tetragonal FeDySi [P4/nmm] by DFT (r2SCAN) → unscreened plasma energy of the conduction electrons 2.10 eV, energy of the lowest-lying plasmon 16.20 eV, solar energy absorption of an opaque layer 48 %, T<sub>lum</sub> (film thickness 10 nm) 35 %, avg. Im ε<sub>inter</sub> for λ from 800 to 2500 nm 31
perovskite-type Rh<sub>3</sub>GdB by DFT (r2SCAN) → EFG tensor eigenvalue V<sub>zz</sub> for Gd 0.00 ×10²¹ V/m², EFG tensor eigenvalue V<sub>zz</sub> for Rh -4.35 ×10²¹ V/m², EFG asymmetry parameter η at the Rh site 0.00, EFG tensor eigenvalue V<sub>zz</sub> for B 0.00 ×10²¹ V/m²
luzonite-type Ga<sub>3</sub>InAs<sub>4</sub> by r²SCAN+rVV10 → EFG asymmetry parameter η at the As site 0.00, unsigned quadrupole coupling constant (QCC) of As 23.8 MHz, highest zero-field quadrupole resonance frequency of the As nuclei 11.9 MHz
monoclinic HfTl<sub>2</sub>I<sub>4</sub>Br<sub>2</sub> [C2/m] by r²SCAN+rVV10 shifted to the HSE06 gap → direct-transition absorption onset at α = 1 × 10⁴ cm⁻¹ 3.21 eV, calculated absorption onset relative to the band gap 0.26 eV, direct-transition absorption onset at α = 10 × 10⁴ cm⁻¹ 3.42 eV, 589 nm absorption coefficient due to k-conserving transitions 0.00 per μm, photovoltaic efficiency limit of a 0.5 μm film from direct optical transitions 3.1 %
triclinic C<sub>14</sub>H<sub>14</sub>Mn<sub>2</sub>N<sub>2</sub>O<sub>16</sub>P<sub>2</sub> [P-1] by r²SCAN+rVV10 shifted to the HSE06 gap → static refractive index n(0) 1.69, ε<sub>inf</sub> 2.85, refractive index at 589 nm 1.72, birefringence in the long-wavelength limit 0.282, optical birefringence at 589 nm 0.295, direct-transition absorption onset at α = 1 × 10⁴ cm⁻¹ 4.20 eV
orthorhombic Zn<sub>2</sub>Ca<sub>3</sub>Ge<sub>3</sub> [Cmcm] by DFT (r2SCAN) → R at λ = 450 nm 57 %, R at λ = 550 nm 52 %, R at λ = 633 nm 53 %, R at λ = 650 nm 52 %
tetragonal Ga<sub>3</sub>NbHf<sub>4</sub> [I4/mcm] by DFT (r2SCAN) → plasma frequency 2.54 eV, RMS Fermi velocity 2.53 ×10⁵ m/s, resistivity–mean free path product (ρλ) 22.1 ×10⁻¹⁶ Ω m², lowest plasma frequency ω<sub>p</sub> 2.22 eV, largest principal plasma frequency 3.08 eV, ρλ along the most favorable axis 16.8 ×10⁻¹⁶ Ω m²
orthorhombic IrCa<sub>3</sub>Si<sub>3</sub> [Cmcm] by DFT (r2SCAN) → plasma frequency 2.96 eV, RMS Fermi velocity 4.09 ×10⁵ m/s, resistivity–mean free path product (ρλ) 24.2 ×10⁻¹⁶ Ω m², lowest plasma frequency ω<sub>p</sub> 1.58 eV, largest principal plasma frequency 4.31 eV, ρλ along the most favorable axis 12.0 ×10⁻¹⁶ Ω m²
rhombohedral ZnCu<sub>2</sub>NiSc<sub>4</sub> [R-3m] by DFT (r2SCAN) → plasma frequency 4.60 eV, RMS Fermi velocity 4.87 ×10⁵ m/s, resistivity–mean free path product (ρλ) 11.6 ×10⁻¹⁶ Ω m², lowest plasma frequency ω<sub>p</sub> 4.39 eV, largest principal plasma frequency 4.69 eV, ρλ along the most favorable axis 11.2 ×10⁻¹⁶ Ω m²
orthorhombic SnCu<sub>2</sub>Hf<sub>2</sub> [Cmmm] by DFT (r2SCAN) → ratio of absorption cross-section to particle volume for a small sphere suspended in water at wavelengths of 400 to 700 nm 14 μm²/μm³, ratio of absorption cross-section to particle volume for a small sphere suspended in water at wavelengths of 700 to 1350 nm 5.6 μm²/μm³
Sc3HfP4 [Cmmm] by DFT (r2SCAN) → unscreened plasma energy of the conduction electrons 4.36 eV, energy of the lowest-lying plasmon 18.37 eV, solar energy absorption of an opaque layer 58 %, T<sub>lum</sub> (film thickness 10 nm) 35 %, width of the photon-energy range with hyperbolic dispersion 0.00 eV, avg. Im ε<sub>inter</sub> for λ from 800 to 2500 nm 6.4
orthorhombic TiCa<sub>2</sub>O<sub>4</sub> [Pnma] by DFT (r2SCAN) → Pugh's ratio B/G 2.01, longitudinal wave velocity 6.99 km s⁻¹, sound velocity v<sub>T</sub> (shear mode) 3.83 km s⁻¹, average sound velocity 4.27 km s⁻¹, Debye characteristic temperature 518 K, glass limit of κ<sub>lat</sub> 1.4 W/mK